First-principles data

Calculations on wurtzite GaN alloyed with B at 4.17% of the cation sites ((0001) thin film, 0% epitaxial strain, one Ga46B2N48 SQS supercell, lowest unconstrained path found for ferroelectric switching of 48 f.u.) with r2SCAN+rVV10 yield a transition-state cell volume normalized per cation site of 22.48 Å³, a transition-state c/a ratio of 1.660 and a calculated energy band gap (at the transition state) of 2.39 eV.
Calculations on a surface O atom (bonded to Al, and to Mo of the adsorbate; 0.6 Å above the adsorbate-free surface's top heavy atom) beside the adsorbed product of the step O-H* + MoCl5 → O-MoCl4* + HCl on hydroxylated α-Al2O3(0001) (15.3 bridging OH/nm²) (coverage 0.73 × 10¹⁴ cm⁻²) with PBEsol ΔSCF on r2SCAN+rVV10 geometries (remark: its lab check passed, but had no case like this; the product may have lower forms) yield an EB(O 1s) (adsorbate-free surface E_vac = 0, calibrated to one experimental line) of 536.08 eV and an O 1s CLS relative to the substrate component of 1.74 eV.
With RPBE on rescaled rev-vdW-DF2 geometries, we obtain for one W atom replacing one Si atom 2.7 Å under the Si-terminated (011) face of IrSi (lattice parameters b < a < c) (remark: the same calculation in rev-vdW-DF2 missed its lab check on pure metals; a whole plane shifted sideways, so it may depend on the slab's size; reference state: a whole plane shifted sideways, so it may depend on the slab's size) a segregation energy E_seg with respect to the same type of site at a depth of 4.5 Å (negative if this site is favoured) of -0.20 eV.
With rev-vdW-DF2, we obtain for iron atom replacing tungsten in a free-standing 2H-WS2 monolayer (remark: its spin or shape changed in this method; not checked against measurements) a charge-neutral formation energy with respect to bcc iron and bcc tungsten of 3.03 eV.
With non-spin-polarized r2SCAN+rVV10//rev-vdW-DF2, we obtain for the reaction CHNH* → HCN* + H* on Ru(10-11) (remark: the same calculation in rev-vdW-DF2 missed its lab check; these minima needn't be the lowest) a forward reaction barrier relative to the local minimum directly before the TS of 1.175 eV and a reverse Ea from the product-side minimum next to the TS of 1.091 eV.
Calculations on wurtzite Al0.83Sc0.17N alloyed with Y at 2.08% of the cation sites (zero stress, one Al39Sc8YN48 special quasirandom structure (SQS)) with HSE06 yield a static dielectric tensor component ε11 = ε22 at constant strain (3 ∥ c) of 8.67 and an εzz (static, z ∥ c) at constant strain of 10.94.
Calculations on the gas-phase dissociation GaH2(OiPr)⁻ → GaH2⁻ + OiPr with ωB97M-V//ωB97X-D3(BJ) (remark: not checked against measurements) yield a ΔE_diss(0 K) of 3.10 eV.
Calculations on the reaction Cu(dmap)2* + O* → Cu(CH3N(CH3)CH2C(CH3)O)(dmap)* + OH* on Cu(111) (dmap: 1-dimethylamino-2-propoxide) with RPBE//rev-vdW-DF2 yield a transition-state energy relative to the separately adsorbed reactants of 0.86 eV.
Calculations on the reaction [C2H3O2]* + Ru(EtCp)2 → EtCp* + [C2H3O2]Ru(EtCp) (Ru(EtCp)2 = bis(ethylcyclopentadienyl)ruthenium) at a full inhibitor layer of acetic acid (bound by AcOH + OH* → C2H3O2* + H2O; 3.4 per nm²), less one molecule per cell, on amorphous WO3 with 4.1 OH per nm² (a model of tungsten's native oxide) (1.46 nm² cell, gas at 10 Pa) with transition-state theory on HSE06-D3(BJ)//r2SCAN+rVV10 (remark: not checked against measurements; a higher saddle may lie on the way; an inhibitor lifts off the surface, over an unknown barrier; from a constrained structure, not a true saddle; its electronic state is in doubt; may be too low, as electrons probably enter the slab's coarsely sampled conduction band; one patch of a glass that a learned potential made; with estimated vibrations) yield a log10[k(250 °C)/s⁻¹] for the adsorbed precursor state reacting of -13.8.
With RPBE//rev-vdW-DF2, we obtain for the reaction Ti(N(CH3)2)Cp(NH)* → Ti(N(CH3)2)(Cp)* + NH* on N/Ti-terminated TiN(100) (remark: this method puts whole depositions too far uphill) a reaction energy for separately adsorbed reactants and products of 1.72 eV.
With HSE06, we obtain for the platinum-boron pair (Pt_Si–B_Si) in elemental silicon (charge 0, spin 1/2, about C3v symmetry, nucleus: B with 3 Si at 2.06 to 2.07 Å and 1 Pt at 2.16 Å, part of the defect and with the most spin) (remark: in a test radical the isotropic part was over 25% off the all-electron value) an isotropic ¹¹B hyperfine coupling constant of 24.0 MHz and an A_dip(¹¹B) (A∥ = A_iso + 2A_dip) of 16.5 MHz.
With B3LYP-D4/C-PCM with no outer waters, we obtain for the dication [Ru(NH3)4(H2O)2]²⁺ in water (octahedral, S = 0) a highest harmonic vibrational frequency of 3814 cm^-1.
With HSE06, we obtain for monoclinic (P21/c) Hf0.5Zr0.5O2 with Al on 6.25% of the cation sites, Ce on 3.12% of the cation sites and compensating vacancies on 1.56% of the O sites (stress-free, one quasi-random Zr15Hf14Al2CeO63 cell) (remark: not checked against measurements) a calculated energy band gap (counting any defect levels) of 4.10 eV.
Calculations on the etch step (*N)3SiF + HF(g) + H2O(g) → (*N)2SiF2 + *NH + H2O(g) (HF breaking the Si-N back bond, with H2O as the proton's relay) on amorphous Si3N4 surface terminated with 4.3 NH2 and 4.3 NH per nm² (cleavage of the 1.74 Å bond of the Si initially coordinated by F at 1.61 Å and N at 1.74, 1.74 and 1.75 Å, cell area 1.16 nm²) with r2SCAN+rVV10 (remark: one patch of a glass that a learned potential made; one site of one small amorphous model; the surface is metastable, as it has a lower form) yield a highest occupied level of the slab relative to the vacuum level before reaction of -4.72 eV and a LUMO level of the slab before the etch step (E_vac = 0) of -0.86 eV.
Calculations on Al on Ga's site in wurtzite GaN (P63mc) (neutral, 1e20 defects/cm³, averaged over directions) with PBEsol (partly with r2SCAN force constants) + T-matrix and Boltzmann transport (remark: the same calculation in r2SCAN missed its lab check) yield a kL (T = 300 K, boundary scattering length 20 nm) of 17.9 W/m·K, a kL (T = 300 K, boundary scattering length 100 nm) of 43.7 W/m·K and a kL (T = 300 K, boundary scattering length 1000 nm) of 94.0 W/m·K.
With rev-vdW-DF2, we obtain for an adlayer of Cp on Al-terminated γ-TiAl(110) (simulation cell of 1.83 nm² in the surface plane) (remark: the surface itself rearranges; at best metastable in rev-vdW-DF2; a forced packing, past saturation) a work function at an adsorbate density of 5.5 nm⁻² of 4.43 eV and an average QTAIM (Bader) charge per adsorbate at 5.5 nm⁻² of -1.14 e.